DFT results

Compound & Symmetry & Case & Method & Remark & Formation energy [eV] \\
\hline
PbGeP$_{2}$O$_{8}$ & C2/c & V$_{Ge}^{×}$ center, 48-atom host supercell, chemical potentials taken from the elemental phases & MACE-MPA-0 (machine-learned potential) & - & 10.35 \\
TiIrGe & Pnma & neutral C interstitial, 24-atom cell, from the pure elements & r²SCAN & - & 1.59 \\
TaIr$_{7}$ & Fm$\bar{3}$m & C$_{i}^{×}$ center, 32-atom supercell, Ta-rich conditions & GGA-PBEsol & doubtful & 2.01 \\
Ba$_{5}$Au$_{2}$O$_{8}$ & I4/mmm & V$_{O}^{×}$ center, 30-atom host supercell, chemical potentials taken from the elemental phases & r²SCAN+rVV10 & doubtful: it includes the strain energy of another functional's geometry & 2.72 \\
NaY2AgSe4 & P2/m & neutral Ag vacancy, 32-atom cell, from the pure elements & GGA-PBEsol & - & 0.54 \\
WMoCu2Al8 & P312 & neutral Cu vacancy (next to 9 Al and 3 Mo), 36-atom cell, from the pure elements & LDA & doubtful: it includes the strain energy of another functional's geometry & 1.28 \\
TiVAl$_{2}$ & P4/mmm & Vac$_{V}^{×}$ center, 36-atom host supercell, chemical potentials taken from the elemental phases & MACE-MPA-0 (machine-learned potential) & - & 1.43 \\
CdZnGeO$_{4}$ & Cm & V$_{Cd}^{×}$ center (5-fold site), 28-atom host supercell, chemical potentials taken from the elemental phases & GGA-PBEsol & - & 4.12 \\